- CeZnCuO4 in No. 107, at the lattice parameters of CeCdCuO4: LAK theoretical VBM–CBM gap 0.00 eV